Calculated properties

| formula | space group | system | theory | remark | result |
|---|---|---|---|---|---|
| zinc-blende aluminum arsenide | F$\bar{4}$3m, #216 | tellurium-carbon pair (TeAs–CAs), charge 0, Cs symmetry, local vibrational mode: the 8th highest of 13 found about its light atoms, mostly of atoms other than the defect's C, in a phonon gap | r²SCAN | its lab check passed, but had no case like this; further local modes may be missing | harmonic wavenumber 309 cm^-1 |
| M-phase (P21/c) HfO$_{2}$ (101) film with 3 layers of metal ions and vacuum on both sides | - | zero adsorbate coverage | PBEsol on r2SCAN+rVV10 geometries | not checked against measurements; the film left that phase as it relaxed, and what it became depends on the search | surface excess energy per unit area relative to the parent crystal, averaged over both sides 1.222 J m-2; ΔE$_{tot}$ w.r.t. the bulk P21/c phase 1038.4 meV per cation |
| bixbyite indium(III) oxide | - | fluorine-magnesium pair ($\mathrm{F_{i}}$–$\mathrm{Mg_{In}}$), charge -1, spin 1/2, on the In site with 6 O at a mean 2.18 Å, about C1 symmetry, nucleus: In with 6 O at 2.12 to 2.25 Å, 3.52 Å from the atom with the most spin | DD-PBE0 on HSE06 geometries | a lower, rearranged state exists | indium-115 quadrupole coupling constant eQV_zz/h 125 MHz; net spin within the atom's Voronoi cell -0.001 electrons |
| C substituting for Si at the tetragonal MoSi$_{2}$(110)/N-terminated WC-type TaN(0001) coincidence interface | - | substituting on the most open Si site, one solute atom per 0.71 nm², matched at 4:9 surface cells, rotated by 0.1°, TaN strained by 2.8% and 2.5% | r²SCAN | not checked against measurements; an idealized interface, with no sites tried inside the TaN | segregation energy E$_{seg}$ (zero: solute substituting in bulk MoSi$_{2}$, negative: bound) -0.78 eV |